Simulation summary

With PBEsol, we obtain for the (11-20) surface of InAl3PAs3 in R3m (10.1 Å film) an ionization potential of 5.34 eV.